Crystal	Space group	Functional	Theoretical Eg (direct) [eV]	measured
lanthanum gallium oxide (LaGaO3)	Imma	HSE03	5.029	LaGaO3 (orthorhombic perovskite, Pnma): band gap 4.4 eV